Calculations on a Si vacancy near the interface of SiO2 on Si0.75Ge0.25(110) strained to Si (8.5 Å into the Si0.75Ge0.25 from interface 2, at a site bonded to 1 Ge + 3 Si) with HISS (remark: one site in one model; a nearby site is lower; a lower state of another sort isn't counted; the same calculation in HSE06 missed its lab check) yield a +1/0 CTL relative to the Si₀.₇₅Ge₀.₂₅ VBM of 0.03 eV and a 0/-1 CTL relative to the Si₀.₇₅Ge₀.₂₅ VBM of 0.70 eV.
With HISS, we obtain for W on Si's site near the interface of pseudomorphic Si0.75Ge0.25 on Si(001) (2.1 Å into the Si0.75Ge0.25 from interface 1, at a site bonded to 4 Si) (remark: one site in one model) a 0/-1 CTL relative to the Si₀.₇₅Ge₀.₂₅ VBM of 1.11 eV.